Computed values

r2SCAN with HSE06 band edges gives the Al2O3–Pb interface (remark: a learned potential made the glass; doubtful) a Schottky barrier to the valence band of 4.211 eV. r2SCAN with HSE06 band edges gives largely disordered BaIr on amorphous HfO2 with 4.5 O/nm² between them (remark: a learned potential made the glass; doubtful) a Schottky barrier to the valence band of 4.551 eV. r2SCAN with HSE06 band edges gives the ZrO2–NbZn interface (remark: a learned potential made the glass; doubtful) a Schottky barrier to the valence band of 4.021 eV. r2SCAN with HSE06 band edges predicts that the HfO2–crystalline MoNb interface, with 7 O/nm² at the interface (remark: a learned potential made the glass; doubtful) has a Schottky barrier to the valence band of 3.621 eV.